DFT results

Compound	Case	Theory	Remark	Result
amorphous SiO2 surface with Si-CH3 species at an areal density of 4.1 nm⁻²	C atom (bonded to 2 H, C and Al; one of 3 alike) of intact adsorbed AlEt3, coverage = 0.69/nm2	r2SCAN+rVV10	one small patch, and a learned potential made the glass; at best metastable, as a reacted form is lower	C–H bond length 1.10 Å; bond length d(C-C) 1.53 Å; C–Al bond length 1.98 Å; perpendicular height above the outermost heavy atom of the adsorbate-free substrate 0.4 Å
dissociation of adsorbed N2H4 to adsorbed NH2NH and H on Rh(111) with 1.3 preadsorbed acetylacetonate ligands per nm²	1.57 nm² cell, acac: acetylacetonate	optB88-vdW//rev-vdW-DF2	the same calculation in rev-vdW-DF2 missed its lab check on clean surfaces' barriers; the clean surface's cell may differ in width	change in apparent activation energy relative to the clean surface, both measured from the gas phase -0.13 eV